Q: What does r²SCAN give for AgPd2Mn in P4/mmm?
A: The density of electronic states at ε_F is 0.27 per eV per atom.

Task: estimate the r²SCAN result for Sr2SbO2Se2 in C2/m.
Answer: density of electronic states at ε_F 0.28 per eV per atom

Q: What does r²SCAN give for Zn5CuPt4 in P4/mmm?
A: The density of electronic states at ε_F is 0.24 per eV per atom.

Q: What does r²SCAN give for CoPaGeH in P-6m2?
A: The density of electronic states at ε_F is 0.34 per eV per atom.